fluornatrocoulsellite (AlMg3CaNa3F14) | DFT-r2SCAN | bulk modulus 78 GPa
IrMoHf2 (space group Fm-3m, No. 225) | DFT-r2SCAN | bulk modulus 201 GPa
Zr2YN3 (space group I4/mmm, No. 139) | DFT-r2SCAN | bulk modulus 226 GPa
SrCa2Ga (space group Cmcm) | DFT-r2SCAN | bulk modulus 23 GPa
Sc4NiPt2Ag (space group R-3m) | DFT-r2SCAN | bulk modulus 126 GPa
AuAg2Sb (space group P4/mmm, No. 123) | DFT-r2SCAN | bulk modulus 98 GPa
ZnCd2MgTe4 (space group I-4, No. 82) | r2SCAN+rVV10 | bulk modulus 44 GPa
Al4IrRhY2 (space group Amm2, No. 38) | DFT-r2SCAN | bulk modulus 98 GPa